Computed values

Compound & Space group & System & Method & Remark & Result \\
\hline
the gas-phase dissociation InH2(NiPr2)⁻ → InH2 + NiPr2⁻ & - & - & ωB97M-V//ωB97X-D3(BJ) & not checked against measurements & dissociation energy at 0 K 2.38 eV \\
bare α-Al2O3(0001) & - & surface Al atom (bonded to 3 O, and to O of the adsorbate; 0.3 Å above the adsorbate-free surface's top heavy atom) beside intact adsorbed HCOOH, coverage 0.73 per nm² & r²SCAN on r²SCAN+rVV10 geometries & at best metastable, as a reacted form is lower & Bader charge of Al (ground state) 2.48 e; Bader charge of Al (with the core hole, counting its charge) 2.98 e \\
gallium-doped Al$_{0.83}$Sc$_{0.17}$N, rocksalt phase, doping level 16.7% of cation sites & - & stress-free, Al$_{32}$Sc$_{8}$Ga$_{8}$N$_{48}$ SQS supercell, one configuration & r²SCAN+rVV10 & - & volume per cation site 17.94 Å³ \\
O-covered Mo(110) (0.50 ML, threefold sites, 2×1) & - & N atom (bonded to 2 C and Zr, and to 2 Mo of the surface) of intact adsorbed Zr(NMe2)4, adsorbate coverage of 0.89 per nm² & r²SCAN+rVV10 & partly dissociated, with a bond stretched by over 18% & shortest bond length N-C 1.48 Å; longest bond length N-C 1.49 Å; bond length N-Zr 2.51 Å; shortest bond length N-Mo (to the surface) 2.34 Å; longest bond length N-Mo (to the surface) 2.45 Å; height above the adsorbate-free surface's top heavy atom 1.0 Å \\
bixbyite In$_{2}$O$_{3}$ & - & nearest-neighbor Ti$_{\mathrm{In}}$–V$_{\mathrm{In}}$ pair, charge -1, spin 1/2, on the In site with 6 O at a mean 2.18 Å and the In site with 6 O at a mean 2.19 Å, about C1 symmetry, nucleus: In with 6 O at 2.16 to 2.20 Å, 2.2 Å from the atom with the most spin & HSE06 hybrid DFT & this charge is never the stable one & quadrupole coupling eQVzz/h of ¹¹⁵In 170 MHz; field-gradient asymmetry η 0.14; net spin on the atom (in its Voronoi cell) -0.006 electrons; net s spin on the atom (in its PAW sphere) -0.006 electrons; net p spin on the atom (in its PAW sphere) -0.006 electrons; net d spin on the atom (in its PAW sphere) 0.003 electrons \\
amorphous Si3N4 with 4.3 NH2 and 4.3 NH per nm² & - & reaction [C2H4S2]H* + MoCl5 → [C2H4S2]MoCl4* + HCl at a full inhibitor layer of 1,2-ethanedithiol (bound by ethanedithiol + NH2* → C2H5S2* + NH3; 3.4 per nm²), less one molecule per cell,, 1.16 nm² cell & r²SCAN+rVV10 & not checked against measurements; its edge-sharing tetrahedra may be unusually reactive; one patch of a glass that a learned potential made; the reference layer relaxed to a lower form; the slab has a lower form & transition-state energy (relative to the separated reactants) -0.59 eV; activation barrier (from the adsorbed state) 0.74 eV; reaction energy (from the separated reactants to the adsorbed products) -1.04 eV; reaction energy (from the separated reactants to the separated products) -0.79 eV \\
gaseous Hf(OMe)3(SMe) & - & name: (methanethiolato)trimethoxohafnium & B2GP-PLYP-D3(BJ)//ωB97X-D3(BJ) & not checked against measurements; the ion is at best metastable & anion vertical detachment energy 1.09 eV \\
aqueous cleavage of the Si-O bond of Si(OH)2-O in the ring Si(OH)2O(SiH2O)3 (a cluster model of SiO2) by HF & - & 3 additional explicit water molecules, 1 M etchant, associative mechanism & ωB97M-V/SMD//B3LYP-D4 & this method missed its lab check & electronic energy of the reactant complex relative to the separated reactants -36.1 kJ/mol; electronic energy of the first transition state relative to the separated reactants (Si-F forms and 2 H transfers) -12.0 kJ/mol; electronic energy of the first intermediate relative to the separated reactants (adduct) -38.3 kJ/mol; electronic energy of the second transition state relative to the separated reactants (H transfer) -21.6 kJ/mol; electronic energy of the second intermediate relative to the separated reactants (adduct) -25.6 kJ/mol; electronic energy of the third transition state relative to the separated reactants (Si-O breaks) -23.3 kJ/mol \\
single Ir atom on free-standing ML 1H-MoSe$_{2}$ with one empty Se column & - & - & r²SCAN+rVV10 & this method missed its lab check & binding energy (at its deepest site, against the free atom, positive if bound) 5.47 eV; energy relative to the free atom (at the transition state for passing through) -5.02 eV; energy relative to bulk Ir (at its deepest site) 2.11 eV; energy relative to bulk Ir (at the transition state for passing through) 2.56 eV; energy relative to an adatom on the pristine sheet (at its deepest site) -2.57 eV; energy relative to an adatom on the pristine sheet (at the transition state for passing through) -2.12 eV \\
low-density amorphous InGaZnO$_{4}$ (5.53 g/cm³) & - & O atom (neighbours In at 2.03 Å (which has 6 O), In at 2.04 Å (5 O), In at 2.19 Å (5 O)), defect-free, melt-quenched sample 4, broadened by 1 eV, energy scale aligned to the experimental peak of ZnO & LAK with a full core hole on r²SCAN geometries & not checked against measurements; a learned potential made the glass & peak cross-section of the O K-edge absorption (1st of 5 peaks) 0.63 Mb; peak cross-section of the O K-edge absorption (2nd of 5 peaks) 0.62 Mb; peak cross-section of the O K-edge absorption (3rd of 5 peaks) 0.71 Mb; peak cross-section of the O K-edge absorption (4th of 5 peaks) 0.73 Mb; peak cross-section of the O K-edge absorption (5th of 5 peaks) 0.29 Mb \\
bare TiSi$_{2}$(001) in the C54 phase & - & reaction [C4H9S]* + MoCl5 → Cl* + [C4H9S]MoCl4 at a full inhibitor layer of butanethiol (bound by BuSH → C4H9S* + H*; 5.1 per nm²), 1.57 nm² surface unit cell & rev-vdW-DF2//r²SCAN+rVV10 & not checked against measurements; other bonds change too; the slab has a lower form & reaction energy (from the separated reactants to the adsorbed products) -1.47 eV; reaction energy (from the separated reactants to the separated products) -0.05 eV \\
reaction MoOS⁺(g) → MoS(g) + O⁺(g) & - & - & ωB97M-V//ωB97X-D3(BJ) & not checked against measurements & dissociation energy at 0 K 11.61 eV \\
amorphous In-Ga-Zn oxide (In:Ga:Zn = 5:1:3) & - & O atom (neighbours In at 2.05 Å (which has 5 O), In at 2.10 Å (6 O), In at 2.12 Å (6 O)), defect-free, quenched sample 3, 1 eV broadening, energy scale calibrated to ZnO's measured peak & LAK with a full core hole on r²SCAN geometries & such values missed their lab check; a learned potential made the glass & onset of the O K-edge absorption (where the cross-section reaches 0.25 Mb) 531.25 eV; centroid of the O K-edge absorption (over 528 to 548 eV) 538.35 eV; peak energy of the O K-edge absorption (1st of 3 peaks) 533.2 eV; peak energy of the O K-edge absorption (2nd of 3 peaks) 536.4 eV; peak energy of the O K-edge absorption (3rd of 3 peaks) 539.2 eV \\
complex of one oxygen vacancy and 2 hydrogen atoms near the a-Al$_{2}$O$_{3}$/a-InGaZnO$_{4}$ interface & - & 0.4 Å from interface 2 on the amorphous Al$_{2}$O$_{3}$ side & HISS & one site in one model; a metastable level in HSE06; the same calculation in HSE06 missed its lab check & transition level above valence band of amorphous InGaZnO4 (+1/0) 2.54 eV \\
N adsorbed on Al-terminated Al$_{3}$Ta(110) & - & lowest-energy site at a coverage of 1.4 N/nm² & rev-vdW-DF2 & - & largest displacement of a host atom 0.23 Å; strain energy of the host lattice 0.44 eV \\
pristine Si(001)(2×1) & - & band of the antisymmetric deformation of SiH3 bonded to Ge (2 modes per cell) at the reacting site after the step SiH4(g) → SiH3* + H* (at neighbouring atoms of two dimers in one row (bare Si and bare Ge)), 2.4 nm² supercell & rev-vdW-DF2 & the product may have lower forms & harmonic wavenumber (intensity-weighted mean) 905 cm-1 \\
alpha-quartz SiO$_{2}$ & P3$_{2}$21, trigonal & nearest-neighbor As$_{\mathrm{Si}}$–C$_{\mathrm{O}}$ pair, charge 0, spin 1/2, about C1 symmetry, nucleus: Si with 4 O at 1.60 to 1.64 Å, 2.81 Å from the atom with the most spin & PBEsol on HSE06 geometries & the isotropic part lacks core polarization & isotropic ²⁹Si hyperfine coupling a -51.6 MHz; axial ²⁹Si hyperfine coupling b (A∥ = a + 2b) -3.74 MHz \\
diffusion of the Co self-interstitial along the coincidence interface of Si-terminated CoSi2(111) with Ru(0001) & - & matched at 7:13 surface cells, rotated by 5.2°, Ru strained by 2% and 2% & RPBE & the same calculation in r2SCAN missed its lab check; an idealized interface & segregation energy from the same defect in bulk CoSi2 (negative if bound) -0.39 eV \\
isolated neutral Cl–Co atom pair & - & energetically lowest electronic state obtained & scalar-relativistic r²SCAN & - & energy of the next electron configuration found above the lowest (1.4 Å apart) 0.18 eV; energy of the next electron configuration found above the lowest (1.5 Å apart) 0.06 eV; energy of the next electron configuration found above the lowest (1.6 Å apart) 0.17 eV; energy of the next electron configuration found above the lowest (1.8 Å apart) 0.21 eV \\
monoclinic (P21/c) ZrO$_{2}$ with Ge on 12.5% of cation sites, the dopants filling adjacent cation planes in turn, normal to the polar phase's b axis & - & Zr$_{28}$Ge$_{4}$O$_{64}$ cell at its equilibrium lattice parameters & DFT-LDA & not checked against measurements & mean optical permittivity 5.19 \\
C2 adsorbed on Al/Sc-terminated Al3Sc(111) & - & - & RPBE//rev-vdW-DF2 & the same calculation in rev-vdW-DF2 missed its lab check; the surface itself rearranges & formation energy (against CH4(g) and H2(g)) 3.94 eV \\
gaseous CuCp(C2Me2) & - & name: (2-butyne)(cyclopentadienyl)copper & ωB97M-V without VV10//ωB97X-D3(BJ) & - & dipole moment 3.84 D \\
amorphous 2:1:1 indium-gallium-zinc oxide & - & O atom (of those within 4 Å) whose 1s level changes most at an O vacancy (charge 0) & r²SCAN ΔSCF & not checked against measurements; a learned potential made the glass; some sites may ionize in a larger cell; some sites include a lasting rearrangement of the glass & core-level O 1s binding-energy shift (relative to its element's mean in the defect-free film, mean over 27 sites) -0.07 eV; core-level O 1s binding-energy shift (relative to its element's mean in the defect-free film, lowest of 27 sites) -0.72 eV; core-level O 1s binding-energy shift (relative to its element's mean in the defect-free film, highest of 27 sites) 0.48 eV; scatter (1σ) of the core-level O 1s binding-energy shift (over 27 sites) 0.34 eV; core-level O 1s binding-energy shift (relative to its element's mean in the defect-free film, mean over the 4 sites where it's bonded to 2 In and 1 Ga) -0.12 eV; core-level O 1s binding-energy shift (relative to its element's mean in the defect-free film, mean over the 5 sites where it's bonded to 2 In, 1 Ga and 1 Zn) 0.10 eV \\
5-layer stack of MoS2 in AbA CaC BcB CbC BcB stacking & - & stacking order: bottom → top, anions: uppercase & DFT-LDA & not checked against measurements & mean electrostatic potential at layer 2's atoms minus layer 1's (from the bottom) 96.0 mV; mean electrostatic potential at layer 3's atoms minus layer 2's (from the bottom) 80.7 mV; mean electrostatic potential at layer 4's atoms minus layer 3's (from the bottom) -0.7 mV; mean electrostatic potential at layer 5's atoms minus layer 4's (from the bottom) -12.9 mV \\